Calculated properties

BaCaMoO6Sr [F-43m]
functional: r2SCAN+rVV10
interband spacing to the next-higher band at the electron band edge: 1.15 eV
closest approach in energy of the top valence band to the next lower band around the VBM: 0.00 eV
lowest hole effective mass in any crystal direction: 2.38 m0
largest principal effective mass of holes: 2.38 m0
abs(E_v↑ − E_v↓): 0.00 eV
vertical energy spacing from the valence band edge to the next band below: 0.00 eV

Al2Ca4MgO14Si3 [P1]
functional: r²SCAN
E_f: -3.27 eV per atom

Ca2NbNdO6 [P21/c], (100) facet
functional: r²SCAN
remark: 4f levels left out
ionisation energy: 5.79 eV

NbTe5 [P21/m]
functional: r2SCAN+D4
D_calc: 6.21 g/cc
density of states at the Fermi energy: 0.377 per eV per atom

Ga2MoO6 [P42/mnm], interstitial Li
functional: r²SCAN
volume occupied by a single inserted Li atom: 5.0 Å³
change in total magnetic moment of the cell on adding one Li atom: 0.00 μB

Ca4HfN4 [P-1]
functional: r²SCAN
total magnetic moment per atom: 0.00 μ_B/atom

La3Au7Ge4 [C2/m], (20-1) surface
functional: r²SCAN
γ_surf: 0.84 J/m²

Fe5Zn3 [Cmmm], (110) surface
functional: r²SCAN
γ_surf: 1.94 J/m²

Cd2CuGaSe4 [I-42m]
functional: HISS
HISS-predicted energy gap: 1.78 eV
theoretical HISS minimum direct gap minus fundamental gap: 0.00 eV

InO2Sb [P63/mmc]
functional: r²SCAN
modulus of elasticity in shear: 45 GPa
elastic modulus: 121 GPa

Hf15NbO32 [P1]
functional: HSE
theoretical E_gap: 1.95 eV

CuPtZr4 [I422]
functional: GGA-PBEsol
E_f: -0.47 eV per atom

AuGe4 [Ccce]
functional: r²SCAN
atomic volume: 19.0 Å3/atom

BiIn2Te3 [Immm], (103) surface
functional: RPBE
E_vac − E_F: 4.30 eV

AlCu2Se3 [Imm2], face: (1 0 0)
functional: r2SCAN+rVV10
area fraction of {100} facets in the Wulff shape: 22 %

h-barium titanium oxide
functional: r²SCAN
high-frequency dielectric constant ε_∞ (r2SCAN): 5.45
experiment: BaTiO3 (P4mm): electronic permittivity 5.8 (from n squared)